When a (100) slab of NiSiSe (space group Pca2_1, no. 29) (8.5-Å-thick slab) is calculated with r2SCAN+rVV10, the surface energy per unit area is 1.0 J/m².

When a (100) slab of intermetallic MgAgCu2 (space group I-4m2, no. 119) (9.6-Å-thick slab) is calculated with HSE (remark: doubtful: it includes the strain energy of another functional's geometry), the surface energy per unit area is 1.1 J/m².